Simulation summary

Task: estimate the optB88-vdW//rev-vdW-DF2 result for the reaction Co(tmeda)Cl2* → CoCl2* + tmeda* on Co/Si-terminated CoSi(100) precovered with 14.1 Si per nm² (1.56 nm² cell, tmeda: tetramethylethylenediamine) (remark: the same calculation in rev-vdW-DF2 missed its lab check on clean surfaces' barriers; the surface itself rearranges; an adsorbed state may be short-lived; a lower path, on which other bonds change too, may exist; only an estimate, as no saddle converged; further bonds break past the saddle).
Answer: E_TS − E_IS, with the adsorbed reactant as initial state 0.64 eV

Task: estimate the rev-vdW-DF2 result for W substituting for one Al atom in the outermost atomic layer of Al-terminated NiAl(100).
Answer: height of W relative to the top atomic plane of the clean surface 0.18 angstrom, W displacement from the ideal lattice site 0.18 angstrom, shortest W–Ni distance 2.58 angstrom, shortest W–Al distance 2.74 angstrom, q_Bader(W) -0.43 e and Δr_max (host atoms) 0.18 angstrom

Q: What does HSE06 give for La on Al's site next to interstitial H in alpha-Al2O3 (R-3c) (in its lowest form at each charge) (remark: not checked against measurements)?
A: The ΔE_form at ε_vol = -1.5% (hydrostatic), q = -1, E_F at VBM is 575 meV, the ΔE_form at ε_vol = +1.5% (hydrostatic), q = -1, E_F at VBM is -564 meV, the change in defect formation energy at -2% biaxial strain in the (001) plane for charge state -1, with the Fermi level at the VBM is 1697 meV, the change in defect formation energy at +2% biaxial strain in the (001) plane for charge state -1, with the Fermi level at the VBM is -1853 meV, the strain-induced shift in formation energy for the lowest-energy defect orientation, uniaxial stress along [100], -1% strain, q = -1, E_F = E_VBM is 217 meV and the strain-induced shift in formation energy for the lowest-energy defect orientation, uniaxial stress along [100], +1% strain, q = -1, E_F = E_VBM is -416 meV.

Task: estimate the ωB97M-V//ωB97X-D3(BJ) result for gaseous Si(OMe)3(acac) (name: (acetylacetonato)trimethoxysilane) (remark: not checked against measurements).
Answer: vertical ionisation energy (VIE) 9.08 eV, first adiabatic ionization energy 8.06 eV, vertical electron affinity 0.15 eV, adiabatic electron affinity (EA_a) 0.78 eV and vertical photodetachment energy of the anion 1.24 eV

Task: estimate the PBEsol on HSE06 geometries result for Al on Si's site next to Al on Si's site in 4H-SiC (P63mc) (4H polytype, charge -1, spin 1/2, on the hexagonal site of Si and the hexagonal site of Si, about Cs symmetry, nucleus: C with 4 Si at 1.88 to 1.89 Å, 3.0 Å from the atom with the most spin, mean of 2 alike).
Answer: isotropic ¹³C hyperfine coupling constant 0.98 MHz, b(¹³C) (where A∥ = a + 2b) 2.45 MHz and Voronoi spin population of the atom 0.021 electrons

Task: estimate the PW6B95-D3(BJ)//ωB97X-D3(BJ) result for the reactant complex of the gas-phase protolysis SiH2(N(CH3)2)(OH) + H2O → SiH(N(CH3)2)(OH)2 + H2 (singlet) (remark: not checked against measurements).
Answer: relative enthalpy at 298 K (vs. separated reactants) -23.1 kJ mol⁻¹

Q: What does PBE0-D3(BJ) on r2SCAN+rVV10 geometries give for one NO molecule in standard-density a-SiO₂ network prepared by the bond-switch technique (at one cell's bottleneck, in a ring of 7 Si and 7 O atoms, centred 2.33 Å from the nearest atom of the undisturbed glass, closest contact N to O 2.56 Å) (remark: not checked against measurements; the glass is a bond-switching model; the search can miss sites where the gas takes an electron or reacts)?
A: The bottleneck energy of the easiest permeation path through the glass, relative to the permeant in vacuum is 0.57 eV and the diffusion barrier (highest point on the lowest-barrier path through the glass, relative to the lowest-energy site) is 0.82 eV.

Task: estimate the transition-state theory on ωB97M-V//r2SCAN+rVV10 result for the reaction O-H* + AlMe3 → O-AlMe2* + CH4 (first ligand exchange) on hydroxylated (111) surface of bixbyite-type Y₂O₃, bearing 3.1 bridging OH groups per square nanometre (1.94 nm² slab cell) (remark: r2SCAN+rVV10 missed its lab check on barriers; a lower path may exist).
Answer: log10 k_ads→TS (k in s⁻¹) at 100 °C -7.6, log10 k_ads→TS (k in s⁻¹) at 200 °C -3.3, log10 k_ads→TS (k in s⁻¹) at 300 °C -0.5 and log10 k_ads→TS (k in s⁻¹) at 400 °C 1.5

Task: estimate the r2SCAN on HSE06 geometries result for Se on O's site in β-Ga2O3 (C2/m) (charge +1, spin 1/2, on the O site with 3 Ga at a mean 1.91 Å, about C1 symmetry, nucleus: Ga with 3 O at 1.81 to 1.83 Å and 1 Se at 2.32 Å, 2.32 Å from the atom with the most spin) (remark: this charge is never the stable one; the isotropic part lacks core polarization; in a test radical the isotropic part was over 25% off the all-electron value).
Answer: ⁶⁹Ga isotropic hyperfine coupling -41.8 MHz and Ga-69 dipolar hyperfine constant A_dip (A∥ = A_iso + 2A_dip) -1.62 MHz

Task: estimate the HSE06 on r2SCAN geometries result for an O atom (bonded to 2 In and 2 Ga; 3.87 Å from the defect) at an O vacancy with one H 2.0 Å away (charge -1; as H on metal; the missing O was bonded to 3 In and 1 Ga; the metals nearest to the vacant site are Ga at 1.8 Å, In at 1.8 Å, In at 2.2 Å, In at 2.4 Å and Ga at 3.8 Å) in a-InGaZnO (In:Ga:Zn = 3:2:1) (remark: such values missed their lab check; a learned potential made the glass; it may ionize in a larger cell; metals trap two of the electrons, and in HSE06 such forms are almost never as stable as charge +1).
Answer: C_Q (e²qQ/h) of ¹⁷O 2.66 MHz

Q: What does r2SCAN ΔSCF on HSE06 geometries give for an O atom (bonded to 3 Al at 1.83 to 1.93 Å; 4.7 Å from the defect's centre; 4.0 Å into the amorphous Al2O3 from the interface) at an O vacancy (charge +2; 0.4 Å into the amorphous Al2O3 from the interface) in a stack of amorphous In₃GaZn₂O₈ with an amorphous Al₂O₃ overlayer (remark: atoms' shifts narrowly missed their lab check; one small model of the interface; includes a wider rearrangement of the stack; not converged with the cell's size)?
A: The O 1s binding energy shift relative to the average inside the defect-free amorphous Al₂O₃ is 0.92 eV.

Q: What does transition-state theory on RPBE//r2SCAN+rVV10 give for the etch step (*Ge)2SiCl2 + Cl2(g) → (*Ge)SiCl3 + *GeCl (Cl2 breaking the Si-Ge back bond; once the site has reacted with 1 Cl2) on (100)-oriented Si₀.₅Ge₀.₅ with a 2×1 surface whose dimer atoms each carry one Cl (site: Si, initial bonds: Cl 2.03 Å, Cl 2.09 Å, Ge 2.37 Å, Ge 2.43 Å, bond broken: 2.43 Å, cell area: 1.22 nm²) (remark: r2SCAN+rVV10 missed its lab check on barriers; a lower path may exist; includes the strain of a crowded layer; one random arrangement of the alloy)?
A: The log₁₀[r(1 Torr, 25 °C)/s⁻¹] for reaction from the gas phase (r per free site) is -17.7, the log₁₀[r(1 Torr, 250 °C)/s⁻¹] for reaction from the gas phase (r per free site) is -9.1 and the log₁₀[r(1 Torr, 600 °C)/s⁻¹] for reaction from the gas phase (r per free site) is -4.4.

Task: estimate the PBEsol on HSE06 geometries result for interstitial O (charge -2; 6.4 Å into the amorphous InGaZnO4 from the interface; nearest its centre are O at 0.0 Å, Ga at 1.9 Å and In at 2.1 Å) in a stack of amorphous InGaZnO₄ with an amorphous Al₂O₃ overlayer (remark: atoms' shifts narrowly missed their lab check; one small model of the interface; includes a wider rearrangement of the stack).
Answer: initial-state O 1s BE shift due to the defect for the atom with the lower of 2 distinct values 2.7 Å from its center -0.66 eV, change in O 1s binding energy on introducing the defect (initial-state model, single atom, higher in value of 2 kinds of site 2.7 Å from the defect centre) -0.28 eV, defect-induced O 1s core-level binding-energy shift without final-state effects, for an individual atom 2.8 Å from the defect centre -0.43 eV, initial-state O 1s BE shift due to the defect for the atom with the lower of 2 distinct values 2.9 Å from its center -0.70 eV, change in O 1s binding energy on introducing the defect (initial-state model, single atom, higher in value of 2 kinds of site 2.9 Å from the defect centre) -0.06 eV and defect-induced O 1s BE shift without final-state effects (mean of 2 atoms 3.1 Å from the defect center) -0.39 eV

Task: estimate the RPBE//rev-vdW-DF2 result for the reaction Si2Cl6* → 2 SiCl3* on Ni/Si-terminated NiSi(111) precovered with 1.9 dmap per nm² (1.54 nm² cell, dmap: 1-dimethylamino-2-propoxide) (remark: the layer has a lower arrangement that the search missed; only an estimate, as no saddle converged).
Answer: E_TS relative to the gas-phase reactant 2.87 eV

Q: What does optB86b-vdW give for a bilayer of α-In2Se3-type Al2Se3 (fourfold side down) sliding from AbBcA BcCaB to AbBcA CaAbC stacking (registry given bottom first, anions in caps) (remark: not checked against measurements; rough, as the gap is nearly or fully closed)?
A: The change in the potential step ΔV = V(vacuum above) − V(vacuum below) is 4.0 mV and the switchable vertical polarization in 2D (half the absolute difference in areal dipole density between the two states) is 0.018 pC/m.

Task: estimate the LAK on r2SCAN geometries result for a Ga atom (neighbours O at 1.81, 1.82, 1.82 and 1.93 Å; nearest metal Ga at 2.87 Å; 3.09 Å from the defect) at an O vacancy with one H 2.2 Å away (charge 0; as H on metal; the missing O was bonded to 2 Ga and 1 Zn; the metals nearest to the vacant site are Ga at 1.8 Å, Ga at 2.0 Å, Zn at 2.4 Å, Ga at 3.1 Å and Ga at 3.1 Å) in amorphous Ga-Zn oxide (Ga:Zn = 5:1) (remark: not checked against measurements; a learned potential made the glass; the isotropic part lacks core polarization; this form is never the stable one in HSE06).
Answer: isotropic component of the ⁶⁹Ga hyperfine coupling tensor -35.8 MHz, principal value of A(⁶⁹Ga) with the smallest magnitude -34.7 MHz, intermediate-magnitude principal component of the gallium-69 hyperfine interaction -35.6 MHz and principal ⁶⁹Ga hyperfine coupling constant of largest magnitude -37.1 MHz

Task: estimate the rev-vdW-DF2 result for Al(Me-AMD)(CH₃) adsorbed on Al/Ru-terminated RuAl(110) (Me-amd: N,N'-dimethylacetamidinate) (remark: this method missed its lab check).
Answer: formation energy (reference phases: Al(s), CH₄(g), NH₃(g), H₂(g)) 1.95 eV

Task: estimate the DD-r2SCAN result for the vacancy–silicon complex (VO–SiHf) in monoclinic hafnium(IV) oxide (P2₁/c, monoclinic) (O site with Hf coordination number 3 and average bond distance 2.08 Å, supercell moment 1 μB for charge -1, 0 μB for charge -2) (remark: the host also self-traps holes; such values missed their lab check).
Answer: emission linewidth at 0 K for hole capture by the -2 charge state 0.47 eV

Task: estimate the HSE06 result for a tin-for-arsenic substitution (SnAs) in ZB gallium monoarsenide (charge 0, spin 1/2, about C1 symmetry, nucleus: As with 4 Ga at 2.45 to 2.48 Å, 3.98 Å from the atom with the most spin) (remark: probably depends on the cell's size; sensitive to the k-mesh).
Answer: Voronoi spin population of the atom 0.051 electrons, atomic s spin population ρ_s (PAW sphere) 0.001 electrons and PAW-sphere p spin population of the atom 0.030 electrons

Task: estimate the r2SCAN ΔSCF result for an In atom (neighbours O at 2.03, 2.06, 2.10, 2.17 and 2.36 Å; nearest metal Zn at 3.00 Å; 1.95 Å from the defect) at an O vacancy (charge +2; the missing O was bonded to 2 In and 2 Zn; nearest metals Zn at 1.9 Å, In at 1.9 Å, Zn at 2.0 Å, In at 2.5 Å and Zn at 3.0 Å) in amorphous In-Zn oxide (In:Zn = 1:2) (remark: not checked against measurements; a learned potential made the glass; without the cell's charged background, about 0.2 eV higher per unit of positive charge).
Answer: In 3d core-level binding energy shift relative to the In average in the defect-free film 0.35 eV

Q: What does rev-vdW-DF2 give for the reaction N2H4* → 2 NH2* on Ru(0001) precovered with 3.1 Me-amd per nm² (1.59 nm² cell, Me-amd: N,N'-dimethylacetamidinate)?
A: The r‡(N–N), breaking bond is 1.86 angstrom, the rigid-slab imaginary frequency at the first-order saddle point, given as a positive number is 425 cm-1, the q_ads(TS), net Bader charge is -0.12 e and the zero-point energy correction to the forward activation energy is -0.11 eV.

Task: estimate the PBEsol on r2SCAN geometries result for Ca migration by the vacancy mechanism in MoP (P-6m2) (on Mo's site, paired with a vacancy of Mo, rich limits set by the pure elements or spontaneous vacancies, ignoring other compounds) (remark: the same calculation in r2SCAN missed its lab check; a structure wasn't relaxed in its final electronic state; diffusion in real samples may be far faster).
Answer: activation energy of diffusion with equilibrium vacancies, Mo-rich 6.27 eV and activation energy of diffusion with equilibrium vacancies, P-rich 4.75 eV

Task: estimate the rev-vdW-DF2 result for the reaction NiCl2* → NiCl* + Cl* on Si-terminated NiSi2(111) precovered with 6.1 I per nm² (1.15 nm² cell) (remark: this method missed its lab check on clean surfaces' barriers; an adsorbed state may be short-lived; further bonds break past the saddle).
Answer: reverse activation energy relative to the separately adsorbed products 0.40 eV

Q: What does ωB97M-V//r2SCAN+rVV10 give for the reaction La* + 3 Cl* + 2 NMe3(g) → La vacancy + LaCl3(NMe3)2(g) at a top La atom (originally bonded to 8 Cl) on LaCl₃ (101̄0) (lateral cell area of 1.96 nm²) (remark: not checked against measurements)?
A: The overall reaction energy per atom removed is 2.66 eV.

Task: estimate the r2SCAN+rVV10 result for a surface Ti atom (bonded to 9 Ti, and to N and C of the adsorbate; 0.3 Å above the adsorbate-free surface's top heavy atom) beside reacted SiMe3(NMe2) (split into C5H14NSi (on Ti) and H (on Ti)) on pristine Ti(0001) (adsorption density 0.84 nm⁻²) (remark: other products may be lower).
Answer: shortest Ti–Ti bond 2.86 angstrom, longest Ti–Ti bond 3.01 angstrom, bond length between surface Ti and adsorbate N 2.17 angstrom and bond length between surface Ti and adsorbate C 2.33 angstrom

Q: What does rev-vdW-DF2 give for the band of the bend of SiH bonded to Ge and two Si (mixed with the bend of SiH bonded to three Si; 2 modes per cell) at the reacting site after the step SiHCl3(g) → SiHCl2* + Cl* (at two bonded surface atoms (bare Ge and bare Ge)) on Si(110) surface with all other sites capped by H (lateral cell size 1.3 nm²) (remark: the product may have lower forms)?
A: The intensity-weighted average harmonic wavenumber is 606 cm-1.

Task: estimate the HSE06 result for C on O's site with added H near the interface of amorphous Al2O3 on amorphous InGa3Zn2O8 (1.0 Å into the amorphous InGa3Zn2O8 from interface 1) (remark: one site in one model; the passivant doesn't stay bonded at the defect; its depth differs with its charge).
Answer: net spin magnetic moment in charge state +2 1 Bohr magnetons and Hirshfeld spin on the main spin-bearing atom, C, q = +2 0.49 Bohr magnetons

Task: estimate the HSE06 ΔSCF on r2SCAN+rVV10 geometries result for a C atom (in C7H12HfNO; bonded to 3 H and N; one of 2 alike) of the adsorbed product of the step O-Hf(C5H5)(NMe2)2* + H2O → O-Hf(C5H5)(NMe2)(OH)* + HNMe2 (earlier: HfCp(NMe2)3 binds at O-H and loses NMe2 as HNMe2) on amorphous Ta₂O₅ surface at a coverage of 4.7 OH per nm² (adsorption density 0.79 nm⁻²) (remark: its lab check passed, but had no case like this; one small patch, and a learned potential made the glass; the surface is metastable, as it has a lower form; the product may have lower forms).
Answer: E_B(C 1s) (adsorbate-free surface E_vac = 0, calibrated to one experimental line) 290.24 eV

Q: What does RPBE//r2SCAN+rVV10 give for the etch step (*Ge)2GeI2 + I2(g) → (*Ge)GeI3 + *GeI (I2 breaking the Ge-Ge back bond; once the site has reacted with 1 HI) on Ge(111) with a full layer of H, one on each top Ge atom (lateral cell area of 1.25 nm²) (remark: r2SCAN+rVV10 missed its lab check on barriers; a lower path may exist; other bonds change too)?
A: The E(TS) − E(adsorbed state) is 1.37 eV, the E_TS relative to the separated reactants is 1.37 eV and the effective barrier, defined as the largest rise from any state to a later state is 1.37 eV.

Q: What does HSE06 give for a Si vacancy near the interface of nitrided SiO2 on the polar faces of 4H-SiC (3.8 Å into the 4H-SiC from interface 2, the C face, (000-1), of 4H-SiC against nitrided SiO2, at a site bonded to 4 C, Fermi level at the VBM of 4H-SiC, against Si) (remark: one site in one model; not checked against measurements)?
A: The formation energy of the -1 charge state is 9.38 eV, the formation energy of the -2 charge state is 11.81 eV, the formation energy of the -3 charge state is 14.64 eV and the formation energy of the -4 charge state is 18.06 eV.

Q: What does HSE06 on r2SCAN+rVV10 geometries give for a t-ZrO₂ (112) slab in vacuum (P42/nmc, 8 cation layers) (reference cell for hkl: 3.6 × 3.6 × 5.2 Å, O → NH substitutions per face: 1 per 37 Å²) (remark: not checked against measurements)?
A: The specific surface energy (mean of both faces, relative to the crystal and free NH3 and H2O at 0 K) is 1.91 J/m² and the energy with respect to the bulk monoclinic (P21/c) phase and isolated NH₃ and H₂O molecules at 0 K is 647.1 meV per cation.

Q: What does binary-encounter-Bethe (BEB) theory on G0W0 levels//ωB97X-D3(BJ) give for gaseous TiH2Cl (name: chlorodihydridotitanium) (remark: not checked against measurements)?
A: The 70 eV total electron ionisation (EI) cross-section is 8.25 Å², the 100 eV total electron ionisation (EI) cross-section is 7.94 Å², the 200 eV total electron ionisation (EI) cross-section is 6.23 Å², the 500 eV total electron ionisation (EI) cross-section is 3.64 Å² and the 1000 eV total electron ionisation (EI) cross-section is 2.20 Å².